Calculated properties

r2SCAN+rVV10 gives perovskite BaTiO3 with 1 Y and 1 Nb both substituting for Ti per 8 formula units (lowest-energy arrangement identified, zero stress, space group Cm (No. 8)) (remark: not checked against measurements) an average bond length d_av of Y of 2.196 Å, a shortest Y–ligand distance of 2.186 Å, an effective coordination number of Y of 6, a maximum Y displacement from the ideal position of 0.06 Å and a maximum O displacement from the ideal position of 0.19 Å.
r2SCAN+rVV10 gives perovskite YScO3 (stress-free, space group Pnma) (remark: not checked against measurements) an average bond length d_av of Y of 2.326 Å, a shortest Y–ligand distance of 2.220 Å, an effective coordination number of Y of 5.9, a maximum Y displacement from the ideal position of 0.38 Å, an average bond length d_av of Sc of 2.094 Å and a shortest Sc–ligand distance of 2.075 Å.
r2SCAN+rVV10 predicts that perovskite BaTiO3 with 1 Y for Ti and 1 Ta for Ti in 8 formula units (lowest arrangement found, stress-free, space group Cm) (remark: not checked against measurements) has an average bond length d_av of Y of 2.195 Å, a shortest Y–ligand distance of 2.185 Å, an effective coordination number of Y of 6, a maximum Y displacement from the ideal position of 0.06 Å and a maximum O displacement from the ideal position of 0.19 Å.
r2SCAN+rVV10 gives perovskite SrHfO3 with 2 Y for Sr and 1 Sr vacancy in 8 formula units (lowest arrangement found, stress-free, space group Pm) (remark: not checked against measurements) an average bond length d_av of Y of 2.440 Å, a shortest Y–ligand distance of 2.294 Å, an effective coordination number of Y of 7.8, a maximum Y displacement from the ideal position of 0.39 Å, an average bond length d_av of Sr of 2.619 Å and a shortest Sr–ligand distance of 2.427 Å.
GGA-PBEsol predicts that Y-doped rutile TiO2 with 4 Y replacing Ti and 2 O vacancies per 8 formula units (space group P1, fully optimized lattice, most stable atomic arrangement found) (remark: not checked against measurements; the rutile cell is probably only metastable) has an average bond length d_av of Y of 2.271 Å, a shortest Y–ligand distance of 2.194 Å, an effective coordination number of Y of 6.4, a maximum Y displacement from the ideal position of 0.45 Å, an average bond length d_av of Ti of 1.891 Å and a shortest Ti–ligand distance of 1.757 Å.